First-principles data

β-Si3N4(0001) with 6.0 NH2 and 6.0 NH per nm², reaction Ga-N-H* + BCl3 → Ga-N-BCl2* + HCl (next cycle's ligand exchange; following N-H* + GaMe3 → N-GaMe2* + CH4 and then N-GaMe2* + NH3 → N-GaMe(NH2)* + CH4 and then N-GaMe(NH2)* + NH3 → N-Ga(NH2)2* + CH4; the grafted Ga is bonded to one N and one NH2 of the surface), 1.50 nm² cell by HSE06-D3(BJ)//r²SCAN+rVV10 → E_LUMO − E_vac of the slab after reaction, with any gaseous byproduct removed -1.44 eV
amorphous gallium-zinc oxide (1:5 Ga:Zn), O atom (bonded to 1 Ga and 3 Zn; 2.97 Å from the defect) at an O vacancy holding two H (charge +2; as one H on metal and a hydroxyl; the missing O was bonded to 1 Ga and 3 Zn; nearest metals Ga at 1.8 Å, Zn at 1.9 Å, Zn at 2.5 Å, Ga at 3.2 Å and Zn at 3.2 Å) by HSE06 on r²SCAN geometries (remark: such values missed their lab check; a learned potential made the glass) → nuclear quadrupole coupling constant C_Q of ¹⁷O 3.91 MHz
surface Rh(C2H4)2 splitting into Rh(C2H4) and C2H4, all adsorbed, on Al/Rh-terminated RhAl(110) precovered with 5.9 AlCl per nm², cell cross-section 1.01 nm^2 by optB88-vdW//rev-vdW-DF2 (remark: this method puts whole depositions too far uphill; an adsorbed state may be short-lived) → ΔrE for separately adsorbed species -0.66 eV
near-interface Si dangling bond (back bonds: 2 Si, 1 O) in HfSiO4 on Si(001), 0.6 Å into the Si from interface 2, the lower (001) face of Si against HfSiO4, total charge 0, reaction: Si-Cl + H2O → Si-OH + HCl by DFT (r2SCAN) (remark: one path at one site in one model; not checked against measurements) → E_rel of the initial state (ref. charge-neutral passivated site alone and free H2O) -0.94 eV, final-state energy relative to the isolated neutral passivated site and gas-phase H2O 0.45 eV
a-ZrO2/a-SiO2 stack, Zr atom (bonded to 6 O at 1.94 to 2.55 Å; 2.8 Å from the defect's centre; 1.8 Å into the amorphous ZrO2 from the interface) at interstitial H (charge +1; 0.9 Å into the amorphous ZrO2 from the interface) in a stack by HSE06 ΔSCF (remark: atoms' shifts narrowly missed their lab check; one small model of the interface; includes a wider rearrangement of the stack) → Zr 3d core-level shift relative to the same atom in the defect-free structure 0.15 eV
hydroxylated monoclinic HfO2(-111), with 2.3 terminal OH and 2.3 bridging OH per nm², reaction O-H* + ZrI4 → O-ZrI3* + HI (first ligand exchange), slab area 1.31 nm² per cell by r²SCAN+rVV10 (remark: not checked against measurements; other bonds change too) → reaction energy after byproduct desorption, relative to the separated reactants -1.78 eV, reaction energy ΔEr before product desorption, referenced to the separated reactants -2.48 eV, volatile by-product desorption energy 0.71 eV
clean (100) surface of germanium with p(2×2) ordering of buckled dimers, Si atom (bonded to H and 3 N) of intact adsorbed SiH(NMe2)3, coverage 0.78 × 10¹⁴ cm⁻² by r²SCAN on r²SCAN+rVV10 geometries → ground-state partial charge on Si from Bader analysis 2.92 e, Bader charge on core-ionised Si, counting the hole's positive charge 2.51 e, extra electrons in the adsorbate's Bader volumes with the core hole relative to the ground state (overestimate of charge transfer) 0.28
α-cristobalite SiO2(101) with 4.9 single silanols per nm², reaction O-WCl3(OH)* + H2O → O-WCl2(OH)2* + HCl (co-reactant's ligand exchange; following O-H* + WCl5 → O-WCl4* + HCl and then O-WCl4* + H2O → O-WCl3(OH)* + HCl; the grafted W is bonded to one O and one OH of the surface), 1.63 nm² cell by r²SCAN+rVV10 → transition-state Bader charge of the reacting W atom 2.62 e, transition-state Bader charge of the reacting Cl atom -0.45 e
bare WC(0001), ending in W, ordered monolayer of the phosphonic acid C4H11O3P (R-PO(OH)2 → RPO3H* + ½ H2, R = butyl), Γ = 3.9 molecules nm⁻², 2/cell by rev-vdW-DF2 (remark: this kind of calculation missed its lab check) → ML thickness (top atom of uncoated substrate to top atom of film, leaving out H) 7.0 Å
vacant Al site close to the coherent, pseudomorphic Al0.5Ga0.5N/GaN(0001) interface, 1.0 Å deep in Al0.5Ga0.5N, from interface 2 (N-polar (000-1) GaN against Al0.5Ga0.5N), 4-fold N coordinated by DFT (r2SCAN) (remark: one site in one model; the defect moves or rebonds away from this site; not converged with the cell's size; a broken-symmetry spin state; the same calculation in HSE06 missed its lab check) → effective electron correlation energy, U_eff, of the defect in charge state +2 -0.68 eV
silicon (111) surface, initially bare with a (2×2) adatom and rest-atom structure, with 11.7 × 10¹⁴ Cl atoms/cm² adsorbed, 1.53 nm^2 surface supercell by r²SCAN+rVV10 (remark: a rebuilt layer, which a real surface needn't reach) → mean Bader charge before modification of surface Si bonded to 1 Cl of the added atoms 0.01 e, mean Bader charge of surface Si bonded to 1 added Cl, after modification 0.67 e, mean d(Si–Si) of intact back bonds, pre-modification, surface Si receiving 1 added Cl 2.385 Å, mean d(Si–Si) of intact back bonds, post-modification, surface Si with 1 added Cl 2.347 Å
β-Ga2O3(010), hydroxylated, terminal OH 5.8 nm⁻², bridging OH 5.8 nm⁻², reaction OH* + H2S → SH* + H2O (surface group's replacement), periodic surface cell, 1.37 nm² by HSE06-D3(BJ)//r²SCAN+rVV10 (remark: not checked against measurements; the barrier may be largely the molecule's release from another site) → activation energy from the adsorbed state 0.37 eV, transition-state energy relative to the separated reactants -0.22 eV, activation energy of the reverse reaction starting from the adsorbed products 0.51 eV, overall energy barrier including desorption (largest rise from any state to a later one) 0.41 eV
gaseous SiCl2(PMe3)⁻, doublet, in loosely held pieces, anion of: dichloro(trimethylphosphine)silicon by ωB97X-D3(BJ) → Hirshfeld charge on Si -0.23 e, Hirshfeld net atomic charge on each chlorine -0.32 e, spin population (Hirshfeld) of the silicon atom 0.79, unpaired spin population on each chlorine from Hirshfeld analysis 0.08
antiparallel bilayer of CdI2-type ZnBr2 on SnSe2 sliding from AbC AcB to AbC BaC stacking, stacking written from the bottom layer up, anion sites capitalized, lattice mismatch fully accommodated by strain by optB86b-vdW (remark: not checked against measurements; sensitive to the choice of valence shells) → E_bind in the AbC AcB configuration 17.81 meV/Å^2, energy barrier for layer sliding, leaving AbC AcB stacking 14.99 meV per unit cell, interlayer sliding barrier per area (AbC AcB start) 1.205 meV/Å^2, energy barrier for layer sliding, leaving AbC BaC stacking 12.64 meV per unit cell, maximum lateral shear stress between the layers, starting from AbC AcB stacking 268 MPa
amorphous indium-zinc oxide (1:5 In:Zn), O atom (bonded to 4 Zn; 3.76 Å from the defect) at interstitial H (charge +1; as a hydroxyl; nearest metals Zn at 2.2 Å, Zn at 2.4 Å, Zn at 2.4 Å, Zn at 2.7 Å and In at 2.7 Å) by DFT (r2SCAN) (remark: such values missed their lab check; a learned potential made the glass; includes a lasting rearrangement of the glass) → nuclear quadrupole coupling constant C_Q of ¹⁷O 1.81 MHz, EFG tensor asymmetry 0.39
decomposition of *RhCl(PF3)2 to *RhCl(PF3) and *PF3 on CO-modified Rh(111) (CO coverage 7.6 nm⁻²), cell cross-section 1.57 nm^2 by harmonic transition-state theory on rev-vdW-DF2 (remark: this method missed its lab check on clean surfaces' barriers; the barrier may be too high, as the path starts above the reactants' lowest state; an earlier saddle may be higher; may be too fast, as any rise to the separated fragments isn't counted) → log10(kf/s⁻¹) at 200 °C 8.0, log10(kf/s⁻¹) at 300 °C 8.8, log10(kf/s⁻¹) at 400 °C 9.3, log10 of the reactive sticking coefficient at 300 °C, neglecting site blocking by the layer 0.0
amorphous InGaZnO_x (In/Ga/Zn molar ratio 1/3/6), Zn atom (bonded to 4 O; 3.66 Å from the defect) at an O vacancy holding one H (charge -1; as H on metal; the missing O was bonded to 1 Ga and 3 Zn; nearest metals Zn at 1.5 Å, Ga at 1.7 Å, Zn at 2.0 Å, Zn at 2.3 Å and Ga at 3.4 Å) by DFT (r2SCAN) (remark: not checked against measurements; a learned potential made the glass; metals trap two of the electrons, and in HSE06 such forms are almost never as stable as charge +1; without the cell's charged background, about 0.2 eV higher per unit of positive charge; with the core hole its sign may differ) → initial-state contribution to the Zn 1s binding energy shift from the average over Zn atoms in the defect-free film -0.22 eV, initial-state chemical shift of the Zn 1s XPS binding energy from the same atom's defect-free value -0.23 eV
Sc,V-codoped polar orthorhombic ZrO2 (Pca2₁) with 9.38% Sc and 9.38% V on the cation sites, stress-free, one Zr26Sc3V3O64 SQS, homogeneous ferroelectric reversal, oxygen shifting across the cation planes via the Pbcm phase by DFT (LDA) (remark: the same calculation in r2SCAN+rVV10 missed its lab check; real films switch at far lower fields) → Ec,int from the path's maximum slope, forward direction 12.5 MV/cm, backward-switching intrinsic Ec, from the steepest gradient of the energy–polarization path 9.4 MV/cm
gaseous Te(NH2)(NHtBu), name: amido(tert-butylamido)tellurium by binary-encounter-Bethe (BEB) theory on Hartree-Fock orbitals with an ωB97M-V threshold (remark: not checked against measurements) → Maxwellian EII rate coefficient at kT_e = 2 eV 9e-16 m³/s, Maxwellian EII rate coefficient at kT_e = 3 eV 5.6e-15 m³/s, Maxwellian EII rate coefficient at kT_e = 5 eV 3.1e-14 m³/s, Maxwellian EII rate coefficient at kT_e = 10 eV 1.5e-13 m³/s
an O dangling bond (backed by one Si) with added H near the interface of SiO2 on Si(111), 4.2 Å into the amorphous SiO2 from interface 1 by DFT (r2SCAN) (remark: one site in one model; the defect moves or rebonds away from this site; its rebonding leaves an atom further out short of a bond; a lower structure may be missing; the same calculation in HSE06 missed its lab check) → ΔE_rxn for passivation (ref. molecular H2, EF at Si midgap, neg. = exothermic) -0.30 eV
alpha-gallium nitride, P-vacancy pair (P_N–V_N), spin-polarized, total moment 1 μB at charge state +2 and 0 μB at charge state +1 by HISS (remark: one charge is never the lowest (negative U); this method missed its lab check) → charge-state transition level (2+/+) referenced to the VBM 0.84 eV, charge-state transition level (2+/+) under the CBM 3.22 eV
zircon-type hafnium silicate, substitutional Bi impurity at the Si site by DFT (r2SCAN) → dNN(Bi–O) at q = +1 1.94 Å, Bi off-site displacement, q = +1 0.29 Å, dNN(Bi–O) at q = 0 2.02 Å, Bi off-site displacement, q = 0 0.51 Å, dNN(Bi–O) at q = -1 2.11 Å, Bi off-site displacement, q = -1 0.63 Å
t-phase HfO2 (space group P42/nmc) with 9.38 cation% Al and 9.38 cation% V, fully relaxed Hf26Al3V3O64 supercell, one special quasi-random structure by DFT (LDA) (remark: the same calculation in r2SCAN+rVV10 missed its lab check; the tetragonal cell is distorted, and is tetragonal only on average) → ⟨ε^S⟩, static relative permittivity 27.9, minimum principal static dielectric constant (clamped, constant strain) 18.7, middle principal static relative permittivity at fixed strain 26.8, highest principal component of the static clamped-strain permittivity 38.1
cubic boron arsenide (#216), substitutional Ge impurity at the B site, spin-polarized, total moment 0 μB at charge state +1 and 1 μB at charge state 0 by HISS (remark: such barriers missed their lab check, and real ones can be far lower) → classical electron capture barrier at charge +1 from the configuration coordinate diagram 0.00 eV, activation barrier for capture of an electron at charge +1, Marcus model 0.00 eV